K2NiF4-type barium orthoplumbate
functional: r2SCAN (on a learned potential's structures, which DFT didn't relax again where its forces were small, with any size correction from that potential's own relaxations)
O vacancy migration barrier along the lowest-energy path: 0.29 eV

BaCu3Sn4O12 in #204
functional: r2SCAN+U (on a learned potential's structures, which DFT didn't relax again where its forces were small, with any size correction from that potential's own relaxations)
O vacancy migration barrier along the lowest-energy path: 1.00 eV

Ca2BiCrO6 in Cmc21, ion: O, by: vacancy, directions: 1
functional: r2SCAN+U (on a learned potential's structures, which DFT didn't relax again where its forces were small, with any size correction from that potential's own relaxations)
remark: here with no correction for the supercell's size
O vacancy migration barrier along the lowest-energy path: 0.54 eV

double perovskite NiMnSc2O6
functional: r2SCAN+U (on a learned potential's structures, which DFT didn't relax again where its forces were small, with any size correction from that potential's own relaxations)
remark: here with no correction for the supercell's size
O vacancy migration barrier along the lowest-energy path: 0.89 eV

Gd3GaO6 in #36
functional: r2SCAN (on a learned potential's structures, which DFT didn't relax again where its forces were small, with any size correction from that potential's own relaxations)
remark: here with no correction for the supercell's size
O vacancy migration barrier along the lowest-energy path: 0.78 eV

Ba2MgMoO6 in Fm-3m
functional: r2SCAN+U (on a learned potential's structures, which DFT didn't relax again where its forces were small, with any size correction from that potential's own relaxations)
O vacancy migration barrier along the lowest-energy path: 1.45 eV

inverse trirutile Cr2WO6
functional: r2SCAN (on a learned potential's structures, which DFT didn't relax again where its forces were small, with any size correction from that potential's own relaxations)
O vacancy migration barrier along the lowest-energy path: 1.66 eV

Ba3Sn2O7 in #139
functional: r2SCAN (on a learned potential's structures, which DFT didn't relax again where its forces were small, with any size correction from that potential's own relaxations)
O vacancy migration barrier along the lowest-energy path: 0.81 eV

barium metaantimonate in #162
functional: r2SCAN (on a learned potential's structures, which DFT didn't relax again where its forces were small, with any size correction from that potential's own relaxations)
O vacancy migration barrier along the lowest-energy path: 1.08 eV

Li5Mn2Fe3O10 in #15, ion: O, by: vacancy, directions: 1
functional: r2SCAN+U (on a learned potential's structures, which DFT didn't relax again where its forces were small, with any size correction from that potential's own relaxations)
remark: here with no correction for the supercell's size
O vacancy migration barrier along the lowest-energy path: 1.38 eV

Sr6MnO8 in #225
functional: r2SCAN (on a learned potential's structures, which DFT didn't relax again where its forces were small, with any size correction from that potential's own relaxations)
remark: here with no correction for the supercell's size
O vacancy migration barrier along the lowest-energy path: 0.93 eV

FeIrO4 in #65, ion: O, by: vacancy, directions: 1
functional: r2SCAN (on a learned potential's structures, which DFT didn't relax again where its forces were small, with any size correction from that potential's own relaxations)
O vacancy migration barrier along the lowest-energy path: 1.33 eV

CuMg3O4 in I4/mcm, ion: O, by: vacancy, directions: 1
functional: r2SCAN (on a learned potential's structures, which DFT didn't relax again where its forces were small, with any size correction from that potential's own relaxations)
O vacancy migration barrier along the lowest-energy path: 2.25 eV

Al3O3N in #166
functional: r2SCAN (on a learned potential's structures, which DFT didn't relax again where its forces were small, with any size correction from that potential's own relaxations)
O vacancy migration barrier along the lowest-energy path: 1.93 eV

hafnon (hafnium(IV) silicate)
functional: r2SCAN (on a learned potential's structures, which DFT didn't relax again where its forces were small, with any size correction from that potential's own relaxations)
remark: here with no correction for the supercell's size
O vacancy migration barrier along the lowest-energy path: 1.20 eV

tricalcium tungstate in #148
functional: r2SCAN+U (on a learned potential's structures, which DFT didn't relax again where its forces were small, with any size correction from that potential's own relaxations)
remark: here with no correction for the supercell's size
O vacancy migration barrier along the lowest-energy path: 1.70 eV

BiMoO4 in #63
functional: r2SCAN (on a learned potential's structures, which DFT didn't relax again where its forces were small, with any size correction from that potential's own relaxations)
O vacancy migration barrier along the lowest-energy path: 0.81 eV

SrCu2O3 in #65
functional: r2SCAN+U (on a learned potential's structures, which DFT didn't relax again where its forces were small, with any size correction from that potential's own relaxations)
remark: here with no correction for the supercell's size
O vacancy migration barrier along the lowest-energy path: 0.51 eV

sodium metaniobate in #33
functional: r2SCAN (on a learned potential's structures, which DFT didn't relax again where its forces were small, with any size correction from that potential's own relaxations)
remark: here with no correction for the supercell's size
O vacancy migration barrier along the lowest-energy path: 0.40 eV

Sr2MnTiO5 in #46
functional: r2SCAN+U (on a learned potential's structures, which DFT didn't relax again where its forces were small, with any size correction from that potential's own relaxations)
remark: here with no correction for the supercell's size
O vacancy migration barrier along the lowest-energy path: 0.35 eV

MgNiMn3O8 in R-3m
functional: r2SCAN+U (on a learned potential's structures, which DFT didn't relax again where its forces were small, with any size correction from that potential's own relaxations)
O vacancy migration barrier along the lowest-energy path: 2.80 eV

zinc tungsten oxide in #13
functional: r2SCAN+U (on a learned potential's structures, which DFT didn't relax again where its forces were small, with any size correction from that potential's own relaxations)
remark: here with no correction for the supercell's size
O vacancy migration barrier along the lowest-energy path: 0.94 eV

ferberite (ferrous tungstate) in #13
functional: r2SCAN+U (on a learned potential's structures, which DFT didn't relax again where its forces were small, with any size correction from that potential's own relaxations)
remark: here with no correction for the supercell's size
O vacancy migration barrier along the lowest-energy path: 0.90 eV

MnIrO4 in #109
functional: r2SCAN (on a learned potential's structures, which DFT didn't relax again where its forces were small, with any size correction from that potential's own relaxations)
remark: here with no correction for the supercell's size
O vacancy migration barrier along the lowest-energy path: 1.78 eV